| compound | symmetry | system | theory | remark | result |
|---|---|---|---|---|---|
| CH2CCHCHCHCCH on Rh(100) | - | - | r2SCAN+rVV10//rev-vdW-DF2 | the same calculation in rev-vdW-DF2 missed its lab check on binding energies | harmonic-oscillator adsorption free energy at 10 Pa, 200 °C -5.69 eV; harmonic-oscillator adsorption free energy at 10 Pa, 300 °C -5.33 eV; harmonic-oscillator adsorption free energy at 10 Pa, 400 °C -4.98 eV |
| cleavage of the Si–O bond in the Ti silicate model cluster SiF3-OTi(OH)3 by aqueous H3PO4 | - | associative pathway, 3 additional explicit waters, etchant concentration 1 mol/L | ωB97M-V/SMD//B3LYP-D4 | this method missed its lab check; the vibrations don't confirm a saddle; the metal has fewer neighbors than in many solids, so may react far more easily than its film; the metal may hold too few waters; forms with a further bridge, which can be much lower, were left out | contribution of the gas-phase electronic energy to Δ‡G at T = 25 °C -20.7 kJ mol⁻¹; implicit solvation term in ΔG‡ (25 °C) 73.9 kJ mol⁻¹; contribution of the zero-point energy change to the free energy of activation at 25 °C -4.3 kJ mol⁻¹; thermal enthalpy correction to ΔG‡ (excluding ZPE) at 25 °C 1.3 kJ mol⁻¹; ΔG‡ − ΔH‡ at 25 °C (entropic term, −TΔS‡) -2.6 kJ mol⁻¹ |
| CH3O/Ir(111) with 1.9 EtCp nm⁻² preadsorbed | - | A = 1.61 nm² | RPBE//rev-vdW-DF2 | the same calculation in rev-vdW-DF2 missed its lab check on clean surfaces; the clean surface's cell may differ in width | shift in adsorption energy vs. the clean surface (positive if weaker) 0.24 eV |
| strontium-doped Hf0.5Zr0.5O2 in the polar Pca2_1 phase, Sr on 6.25% of cation sites with compensating V_O on 3.12% of O sites | - | 0% biaxially strained (001) film, disorder represented by a single Hf15Zr15Sr2O62 SQS, concerted polarization flip via Pbcm as the oxygens pass between cations from one side of their plane to the other | HSE06 on r2SCAN+rVV10 geometries | - | calculated bandgap energy (at the transition state) 5.01 eV |
| Co | P63/mmc | step edge parallel to [-12-10] between (10-10) terraces, one-layer step derived from non-reconstructed vicinal (40-41), 15.8 Å terraces capped by a narrowly spaced plane pair, second most energetically favorable edge termination at the PBEsol level, its lowest-coordination site being Co with 6 nearest neighbors, results for the Co atom having 6 neighbors inside a 2.92 Å radius | PBEsol | - | outward displacement from the bulk position normal to the vicinal surface -0.21 Å; average bond length change relative to bulk -3.2 %; εd − EF (occupied states only) -1.98 eV; magnetic moment on the atom 1.84 Bohr magnetons |
| an extra O atom in amorphous MoN | - | mean over cells, no tunneling | RPBE + harmonic transition-state theory on rescaled r2SCAN geometries and vibrations | not checked against measurements; a most stable site has a host atom moved to another place, and a lower one may have been missed; an unconverged hop may be higher; mostly host atoms move at a saddle, so the prefactor is poor; leaves out a cell with no converged saddle; for H in metallic glasses such barriers are mostly above the measured ones; a learned potential made the glass; may be off by several orders of magnitude | common logarithm of the diffusion coefficient D (m² s⁻¹) at 25 °C -44.2; common logarithm of the diffusion coefficient D (m² s⁻¹) at 100 °C -36.7; common logarithm of the diffusion coefficient D (m² s⁻¹) at 400 °C -23.2 |
| gas-phase reaction HfI3 → HfI2 + I | - | - | ωB97M(2)//PBE0-D3(BJ) | not checked against measurements | ΔH_298K of reaction 356.4 kJ mol⁻¹ |
| Nb-doped HfS2 (P3̅m1), 2.08% Nb_Hf, 3.1×10²⁰ cm⁻³ | - | bulk layered crystal, periodic array of neutral dopants, at the undoped r2SCAN+rVV10 lattice, site symmetry 2/m, no spin-orbit coupling | TASK on r2SCAN+rVV10 geometries | not checked against measurements; another form is close in energy, and other methods may prefer it; other states lie between the host-like edges | calculated doping-induced change in the separation of the host-like conduction and valence band edges 0.004 eV |